DFT results

When VMgLiO$_4$ in I2$_1$2$_1$2$_1$ is calculated with r2SCAN, the magnetic moment is 0.0 μB/atom.
We ran r2SCAN on bismuth orthoniobate (BiNbO$_4$) in I4$_1$/amd and found that its magnetic moment is 0.0 μB/atom.
When Ti$_4$Mg$_2$C$_3$O$_3$ in P$\bar{3}$m1 is calculated with PBEsol, the magnetic moment is 0.0 μB/atom.
We ran r2SCAN+rVV10 on BaNiO3-type barium titanium trisulfide and found that its magnetic moment is 0.0 μB/atom.
We ran PBEsol on PtBe in P4/mmm and found that its magnetic moment is 0.0 μB/atom.
We ran r2SCAN on CePtN in Cmcm and found that its magnetic moment is 0.0 μB/atom.
We ran r2SCAN on TiLiN$_3$ in C2/m and found that its magnetic moment is 0.0 μB/atom.
When Tl$_2$RbF$_3$ in I4/mmm is calculated with r2SCAN+rVV10, the magnetic moment is 0.0 μB/atom.